thermal ALD of Cu on the (111) surface of Cu from Cu(P(CH3)3)(C5H5), then O2, doses: 10 Pa for 2 s then 100 Pa for 10 s, with 5 s purges by a mean-field microkinetic model on r2SCAN+rVV10//rev-vdW-DF2 (worse than guessing on published processes) (remark: this model missed its lab check; the growth of metal is probably false, as such processes give oxides; the precursor already loosens a ligand as it lands; the model has no sink for the precursor's carbon, so any that stays limits growth; saturation is unsure, as dense layers rebuild the surface; no growth of Cu, with solid C favoured; that may be false, as this functional puts deposition too far uphill) → net per-cycle Cu growth at 100 °C 0.00 atoms/nm²